{"compound": "magnesium silver titanium sulfide MgAg2TiS4", "space_group": "#82", "system": "(100) face, 14.1 Å film", "method": "r2SCAN+D3(BJ)-ATM", "remark": "doubtful: it includes the strain energy of another functional's geometry", "specific surface energy [J m⁻²]": 0.7}